Calculated properties

Compound & Symmetry & System & Theory & Result \\
\hline
PbSnPBi & #160 & - & PBE & electronic density of states near the Fermi level (within about 0.2 eV) 0.412 states/eV per atom; average Fermi velocity 7.145 10⁵ m/s \\
MoSnS$_{2}$Te$_{2}$ & - & sheet & PBEsol & electronic density of states near the Fermi level (within about 0.2 eV) 0.426 states/eV per atom \\